First-principles data

DFT-PBEsol run on SnS2 in Fd-3m, #227 finished: polycrystalline Poisson's ratio ν (Hill average) = 0.230, isotropic aggregate VP = 4.206 km/s, isotropic aggregate VS = 2.490 km/s, ΘD (elastic) = 288.2 K
DFT-PBEsol run on Zr6PdIn in Pm-3, #200 finished: polycrystalline Poisson's ratio ν (Hill average) = 0.332, isotropic aggregate VP = 4.720 km/s, isotropic aggregate VS = 2.369 km/s, ΘD (elastic) = 288.5 K